Calculated properties

Formula, Symmetry, Functional, Remark, Highest Γ-point phonon frequency [cm⁻¹]
SnH4 (tin(IV) hydride), "C2/c, monoclinic", DFT-LDA, without LO-TO splitting, 1881